HSE06@PBE gives ordered Hf0.75Zr0.25O2 in P-42m (-2.25% isotropic strain within the (001) plane) (remark: doubtful: the step to a band edge, which was taken from another method's bands, may not hold here) a calculated band gap of 6.46 eV.